Simulation summary

[r²SCAN] CuScHf2N4(0 2 1) slab (Cmmm): surface energy per unit area = 1.18 J/m2
[r²SCAN] Ni5Ag3ZnIn9Sn2 (P3m1): density ρ = 8.62 g/cm³, decomposition energy ΔEd (compound minus competing phases) = 63 meV per atom, cohesive energy = 3.18 eV/atom, density of states at the Fermi level = 0.25 per eV per atom
[r²SCAN] Ca4Ir3 (I-43d): E_f = 0.03 eV/atom
[r2SCAN+rVV10] Cu2Hg3BeAl2Te8 (P-4): shear modulus μ = 21 GPa, modulus of elasticity in tension = 56 GPa
[r²SCAN] InIr(BO3)2 (R-3): bulk modulus = 203 GPa
[an optimally tuned hybrid with spin-orbit coupling] HgCl2 (mercury(II) chloride) (P42/mnm): calculated Eg = 4.65 eV; vs measured: HgCl2 (Pnma): band gap 4.4 eV
[HSE] Pd6Ge2S (P-62m): calculated Eg = 0.00 eV
[r²SCAN] ZrNbFe3Rh(0001) slab (R3m): surface energy per unit area = 2.43 J/m2
[r²SCAN] GdSiSe3 (P21/c): E_f = -1.31 eV/atom
[r²SCAN] Na2CaAl2SiO4(PO4)2 (Cc): average volume per atom = 11.3 Å³ per atom
[r2SCAN+rVV10] NaMgScGe2Se6 (P312): average volume per atom = 25.3 Å³ per atom
[DD-r2SCANH with spin-orbit coupling] CuHgSi3P5 (C2): calculated Eg = 1.12 eV
[HSE] tetragonal LiYO2: calculated Eg = 5.91 eV
[HSE] AgNiVO4 (P4122): calculated Eg = 2.74 eV
[r²SCAN] MoC (molybdenum monocarbide) (P213), (1 0 0)-oriented surface: surface energy per unit area = 1.86 J/m2
[r²SCAN] Ta33Zn7 (P21/m): density ρ = 15.34 g/cm³, cohesive energy = 6.79 eV/atom, density of states at the Fermi level = 0.99 per eV per atom